Computed values

initially bare α-Al2O3(0001), after adsorbing 10.2 HF per nm², 1.37 nm² cell by r²SCAN+rVV10 (remark: a rebuilt layer, which a real surface needn't reach) → mean Bader charge before the modification (lifted surface O bonded to 2 H of the added atoms) -1.71 e, mean Bader charge after the modification (lifted surface O bonded to 2 H of the added atoms) -1.33 e, mean length of the intact back bonds to Al before the modification (lifted surface O bonded to 2 H of the added atoms) 1.687 Å, mean length of the intact back bonds to Al after the modification (lifted surface O bonded to 2 H of the added atoms) 1.842 Å